Simulation summary

Crystal	Space group	Functional	Remark	net spin moment [Bohr magnetons per atom]
intermetallic YZrCu2	Amm2	DFT (PBEsol)	-	0.0
gadolinium platinum nitride Gd4Pt2N	Fd-3m	DFT (r2SCAN)	-	4.3
intermetallic BaAu5	P6/mmm	DFT (r2SCAN)	-	0.0
Zr2Pd2CuAu3	P21/m	DFT (r2SCAN)	-	0.0
chalcopyrite-type BeSiP2	-	r²SCAN+rVV10	-	0.0
Ba3CaAs2F2	P21	HSE06+D3	-	0.0
Zr	Cmcm	DFT (r2SCAN)	-	0.0
Y2CF2	P-3m1	r²SCAN+D4	-	0.0
Er3Sb5O12	I-43m	DFT (r2SCAN)	4f moments left out	0.0
barium osmium phosphide BaOs2P2	I4/mmm	DFT (r2SCAN)	-	0.0
lithium silver arsenide Li9Ag3As4	I-42m	r²SCAN+rVV10	-	0.0
intermetallic Ru3Cd	P-3m1	DFT (r2SCAN)	-	0.0
titanium tantalum telluride Ti4TaTe4	I4/m	DFT (r2SCAN)	-	0.0
barium hafnium oxide Ba8Hf6O19	P4/nmm	DFT (r2SCAN)	-	0.0
MgAl2GeSb4	I-42m	r²SCAN+rVV10	-	0.0
K7Na	Fm-3m	DFT (r2SCAN)	-	0.0
copper mercury aluminum telluride CuHgAlTe3	C222_1	r²SCAN+rVV10	-	0.0
Zn2SiO4-II	-	r²SCAN+rVV10	-	0.0
BaNi3Co2O10	C2/m	hybrid DFT (HSE06)	-	0.0
nickel lead sulfide Ni3Pb2S2	R-3m	DFT (r2SCAN)	-	0.0
ULiO3Cl	Imma	r²SCAN+D4	-	0.0
BaPd	Cmcm	DFT (PBEsol)	-	0.0
intermetallic V5Mn4Fe2	I4/mmm	DFT (r2SCAN)	-	0.4
In4TiZr3Si6Te2	P2_1/m	r²SCAN+rVV10	-	0.0